DFT results

Calculations on an N vacancy near the interface of SiO2 on GaN(1-100) (1.7 Å into the GaN from interface 1, at a site bonded to 4 Ga) with HSE06 (remark: one site in one model; one charge is only metastable; includes a wider rearrangement of the stack; this method missed its lab check; includes rebonding) yield a vertical charge transition level above the GaN VBM (charge -2 → -1) of 3.42 eV, a Franck-Condon relaxation energy in charge state -1 after the vertical transition from -2 of 0.84 eV and a configuration-coordinate difference ΔQ between the -1 and -2 charge states of 12.1 amu^½ Å.